formula, space group, case, theory, remark, ¹⁸⁹Os isotropic hyperfine coupling constant [MHz]
InGaZnO4, P2/m, "Os on Ga's site, Ga and Zn ordered in rows, charge +2, spin 1/2, about Cs symmetry, nucleus: Os with 5 O at 1.82 to 2.06 Å, part of the defect and with the most spin", PBEsol on HSE06 geometries, "transition-metal guests' couplings missed their lab check; much of the isotropic part may be the PAW potential's error; the PAW potential made test molecules' isotropic parts too large; the orbital term is left out, and may be large; the isotropic part lacks core polarization", -239